DFT results

Compound  Symmetry  Case  Functional  Electron affinity (EA) [eV]
Al2 As1 Ga2 P3 (11-20)  P3m1, no. 156  thickness t = 9.7 Å  DFT (LDA)  4.16